First-principles data

intermetallic Ca3LaPd2 (Pmc21)
functional: r²SCAN
electron occupation of the 5d subshell per lanthanum atom: 2.4
La 5d-band center vs. EF (occupied states): -1.70 eV
electron occupation of the 4f subshell per lanthanum atom: 0.1
La 4f-band center vs. EF (occupied states): -1.92 eV
electron occupation of the 4d subshell per palladium atom: 9.5
Pd 4d-band center vs. EF (occupied states): -3.11 eV

BaPdZn2Ga (Imm2)
functional: r²SCAN
electron occupation of the 4s subshell per gallium atom: 1.6
Ga 4s-band center vs. EF (occupied states): -6.13 eV
electron occupation of the 4p subshell per gallium atom: 2.9
Ga 4p-band center vs. EF (occupied states): -2.15 eV

Sr3Ag11 (Immm)
functional: r²SCAN
electron occupation of the 4d subshell per silver atom: 9.9
Ag 4d-band center vs. EF (occupied states): -4.81 eV

Sc2MoIr5B2 (P4/mbm)
functional: r²SCAN
electron occupation of the 2p subshell per boron atom: 2.6
B 2p-band center vs. EF (occupied states): -5.59 eV